Calculated properties

Calculations on VOF in Pnma with r²SCAN+U yield a formation energy from the elements of -2.82 eV per atom.
With HSEsol, we obtain for Li6TeS2 in P-62m a formation energy from the elements of -1.27 eV per atom.